Computed values

Q: What does DFT (PBE) give for tetragonal SnTi$_{3}$S$_{8}$ (space group P$\bar{4}$m2)?
A: The enthalpy of formation is -0.7 eV/atom.